Computed values

formula, symmetry, case, theory, remark, result
Cs6OTe2, "Fm-3m, No. 225", -, r²SCAN, -, volume 43.2 Å³/atom
NbRu2, "P6_3/mmc, No. 194", -, r²SCAN-L, -, density of states within about 0.2 eV of the Fermi level 1.069 states/eV per atom
N2H8AtCl, "F-43m, No. 216", pressurized to 1.5 GPa, PBEsol+SOC, -, volume 11.0 Å³/atom
Ti3Sn2S5Se5, "P3m1, No. 156", -, r²SCAN+SOC, -, computed band gap 0.00 eV
Cu2CdSnS2TeSe, "P1, No. 1", -, GGA-PBEsol, -, formation energy -0.33 eV/atom
GdOs2Si2, I4/mmm, -, HSE06, -, computed band gap 0.00 eV
ReFeNi, "P3m1, No. 156", -, r²SCAN, not the ground state; doubtful, formation energy 0.17 eV/atom
ZrAuGe2, "P4/nmm, No. 129", -, rev-vdW-DF2, -, lowest optical phonon at the zone centre (negative if imaginary) 42.17 cm⁻¹